First-principles data

## beryllium- and germanium-codoped wurtzite AlN, with 12.5% and 12.5% of cation sites occupied, respectively, stress-free, one quasi-random Al36Be6Ge6N48 cell, uniform polarization reversal through the layered hexagonal structure
r2SCAN+rVV10 results
mean travel of the anions relative to the cations: 1.179 Å
effective charge of an anion over its travel: -2.98 e

## magnesium- and silicon-codoped wurtzite AlN, with 16.7% and 16.7% of cation sites occupied, respectively, (0001) film at -3% biaxial strain, one quasi-random Al32Mg8Si8N48 cell, uniform polarization reversal through the layered hexagonal structure
r2SCAN+rVV10 results
mean travel of the anions relative to the cations: 1.281 Å
effective charge of an anion over its travel: -2.92 e